First-principles data

TiMoS$_4$ (space group Cm), two-dimensional crystal, 2 monolayers; DFT (LDA); density of states N(E) averaged over approximately E$_F$ ± 0.2 eV: 0.558 states/eV per atom
GaAl$_2$N$_3$ (space group Cm), V$_\text{N}^{0}$ (site 4 of 6), supercell size: 24 atoms; DFT-PBEsol; mean outward relaxation of the nearest neighbours around the defect: -0.021 Å; maximum atomic displacement in the host lattice: 0.030 Å
InGa$_2$P$_3$ (space group Cmc2$_1$); mBJ; theoretical band gap: 2.08 eV
CuAu-ordered Ga$_2$SbAs; r2SCAN+D3(BJ) (remark: doubtful: it includes the strain energy of another functional's geometry); enthalpy of mixing ΔH$_{mix}$ from the F-43m end members GaSb and GaAs: 34.22 meV/atom
Al$_3$GaH$_{12}$ (space group R-3m); PET-OMat-S (machine-learned potential); formation energy: 0.04 eV per atom
PdCoPt$_3$Ni$_3$ (space group P-4m2), Cu$_\text{Pt}$ (next to 4 Ni, 4 Pd and 4 Pt), doped with 8.33% copper; DFT-PBEsol; density of states N(E) averaged over approximately E$_F$ ± 0.4 eV: 1.292 states/eV per atom; spin polarization near E$_F$: -44.64 %; net spin magnetization integrated over the cell: 20.47 μ_B; largest single-site spin moment (m$_{max}$): 1.903 μ_B
Hf$_2$ZrNbN$_4$ (space group Cmmm); DFT-PBEsol; density of states N(E) averaged over approximately E$_F$ ± 0.4 eV: 0.345 states/eV per atom
NiCu$_2$Al (11-20) (space group R-3m), 5.2 Å thin film; EAM (force field); surface formation energy: 1.59 J m-2
chalcopyrite CdSnAs$_2$ (110), 8.7 Å thin film; DFT-r2SCAN; surface formation energy: 0.56 J m-2
Mn2GaSi (space group Pmn21), (100) surface, 7.7 Å film; DFT (LDA); density of states N(E) averaged over approximately E$_F$ ± 0.2 eV: 0.683 states/eV per atom; spin polarization near E$_F$: -46.51 %; largest single-site spin moment (m$_{max}$): 2.977 μ_B
SnGe (space group Fmmm); SevenNet-0 (machine-learned potential); formation energy: 0.13 eV per atom
ScIn2AlN4 (space group Cm), (010) surface, 8.5 Å film; DFT-PBEsol; theoretical band gap: 1.20 eV